Simulation summary

Compound; Case; Method; Remark; Shift on doping of the fourth-lowest level into which the conduction band edge splits (minority spin) [eV]; Spectral weight of the fourth-lowest level into which the conduction band edge splits (minority spin) [%]
Tl-doped 4H-SiC (P6₃mc, 3.0×10²¹ cm⁻³, 6.25% of Si sites substituted); periodic supercell, dopant charge state q = 0, h site next to 4 C, undoped r2SCAN cell parameters, site point group 3m, SOC not included; LAK on r2SCAN geometries; "not checked against measurements; another form is close in energy, and other methods may prefer it; its carriers are neither clearly free nor bound; the conduction band edge is ill-defined"; 0.711; 9